HISS gives Sn$_{2}$Pr$_{2}$O$_{5}$S$_{2}$ [I4/mmm] a magnetic moment per atom of 0.36 μ_B/atom. LDA gives Co$_{3}$Pt [Pm-3m] a magnetic moment per atom of 1.31 μ_B/atom. r²SCAN+rVV10 gives CuAcTeO$_{6}$ [P312] (shear strain of +1.2% between the [11-20] and [0001] directions) a magnetic moment per atom of 0.22 μ_B/atom. PBEsol+U predicts that La2Cr2O3Se2 [I4/mmm] (on the lattice of La2Cr2O3S2) has a magnetic moment per atom of 0.89 μ_B/atom. LDA gives NiIrMnTi [Pmmm] (remark: not the ground state) a magnetic moment per atom of 0.82 μ_B/atom. TPSS gives ZnCoRe$_{2}$ [P4mm] a magnetic moment per atom of 0.27 μ_B/atom. PBEsol predicts that Bi$_{3}$Mn$_{6}$Se$_{2}$S [C2/m] (remark: not the ground state) has a magnetic moment per atom of 1.76 μ_B/atom. PBEsol+SOC gives ZnAuTi [P4mm] a magnetic moment per atom of 0.10 μ_B/atom. vdW-DF gives MnZrSr$_{2}$O$_{6}$ [Fm-3m] (remark: not the ground state) a magnetic moment per atom of 0.30 μ_B/atom. PBEsol+SOC gives CoRh7 [Fm-3m] (remark: not the ground state) a magnetic moment per atom of 0.42 μ_B/atom. PBEsol gives Fe$_{2}$TlNaO$_{4}$ [C2] a magnetic moment per atom of 0.00 μ_B/atom. N12 gives iron orthotantalate [F222] a magnetic moment per atom of 0.00 μ_B/atom.